| compound | space group | system | functional | remark | result |
|---|---|---|---|---|---|
| Pt4Ni2CuAgAl8 | Imm2 | +3% biaxial strain in the (001) plane, other dimensions held | PET-OMat-S (machine-learned potential) | - | strain-induced change in total energy 23.67 meV per atom; direction-averaged in-plane stress σip (positive for tension) 8.295 GPa |
| Mg3SeTe2 | P3m1 | +1% biaxial strain in the (0001) plane | r²SCAN+D4 | - | strain-induced change in total energy 1.375 meV per atom; direction-averaged in-plane stress σip (positive for tension) 0.741 GPa |
| WO3 | Cmcm | -2% uniaxial strain along [100] | DFT-PBE | - | strain-induced change in total energy 2.650 meV per atom; uniaxial stress σ (positive in tension) -2.966 GPa |
| TaNbO5 | Pmn2_1 | +1.5% biaxial strain in the (001) plane | DFT-PBEsol | - | strain-induced change in total energy 5.098 meV per atom; direction-averaged in-plane stress σip (positive for tension) 4.054 GPa |
| SnGeO4 | Cmmm | +1.2% uniaxial strain along [010] | rigid-ion Morse (force field) | - | strain-induced change in total energy 2.135 meV per atom; uniaxial stress σ (positive in tension) 5.282 GPa |
| PtZrSSe3 | - | two-dimensional structure, -1.5% biaxial strain in its plane | PET-OMAD-S (machine-learned potential) | - | strain-induced change in total energy 3.963 meV per atom; mean in-plane stress (σxx + σyy)/2 (negative in compression) -1.190 N/m |
| 3C-SiC | - | +1% biaxial strain in the (111) plane | rSCAN | - | strain-induced change in total energy 3.467 meV per atom; direction-averaged in-plane stress σip (positive for tension) 5.990 GPa |
| CsICl2 | R-3m | +4.5% shear strain between [0001] and [1-100] | DFT-PBEsol | - | strain-induced change in total energy 1.364 meV per atom; stress in shear 0.279 GPa |
| matlockite-type BaFCl | - | +1% uniaxial strain along [110], other dimensions held | PET-OMAD-S (machine-learned potential) | - | strain-induced change in total energy 0.478 meV per atom; uniaxial stress σ (positive in tension) 0.676 GPa |
| CdSiSeTe2 | - | sheet, -0.5% uniaxial strain in its plane, at right angles to a shortest lattice vector | MACE-MPA-0 (machine-learned potential) | - | strain-induced change in total energy -1.466 meV per atom; σ2D (uniaxial, tensile positive) -0.390 N/m |
| CdSn3S4 | R-3m | +3% uniaxial strain along [0001] | DFT-PBE | - | strain-induced change in total energy 3.718 meV per atom; uniaxial stress σ (positive in tension) 1.738 GPa |
| TaTe4 | P4/mcc | -3.6% biaxial strain in the (001) plane, other dimensions held | DFT-PBEsol | doubtful | strain-induced change in total energy 28.86 meV per atom |